## Cs7B12H12 (space group #166), wavelength: 555, thickness: 200
r2SCAN, from the optical spectrum results
Drude plasma energy ħω_p: 1.34 eV

## Na2CuTiO4 (space group P-1)
HSE06, on the structure from r2SCAN+U, of the electrons alone, at long wavelengths results
real part of the refractive index: 1.981
linear birefringence: 0.435